PBEsol gives V$_{4}$BaO$_{9}$ (space group Pmmn) a density of states within about 0.4 eV of the Fermi level of 0.452 states/eV per atom, a spin polarisation near the Fermi level of 69.13 % and a largest spin moment on one atom of 1.176 μB.

rVV10 predicts that C$_{12}$H$_{14}$Cl$_{4}$N$_{4}$O$_{2}$Pt (space group P-1) (at 6 GPa) (remark: doubtful) has a hole mass (harmonic mean over directions) of 5.480 m_e.

GW (G0W0 from r2SCAN) predicts that ordered W$_{0.75}$Mo$_{0.25}$O$_{3}$ (space group I4mm) (+2.4% uniaxial strain along [100]) has a theoretical band gap of 1.00 eV.

PET-OMat-S (machine-learned potential) gives GaAlCoLa (space group Cmc2$_{1}$) a volume of 19.1 Å³/atom.

rMS-RPBEl gives Ni$_{4}$PtCo$_{4}$ (space group I4/mmm) (+2.4% uniaxial strain along [100]) a density of states within about 0.2 eV of the Fermi level of 0.883 states/eV per atom, a spin polarisation near the Fermi level of -63.49 % and a largest spin moment on one atom of 1.919 μB.

PBEsol predicts that HgZn$_{3}$Ca$_{3}$ (space group Imm2) has a volume of 24.2 Å³/atom.

PBEsol gives Co$_{3}$Cr (space group I4/mmm) (+0.5% biaxial strain in the (001) plane) (remark: doubtful) a strain normal to the (001) plane of -0.472 %.

PBEsol predicts that Ga2O3 (space group Pnma) has a theoretical band gap of 1.51 eV. In experiments on Ga2O3 (γ, defect spinel), the band gap is 5.0 eV.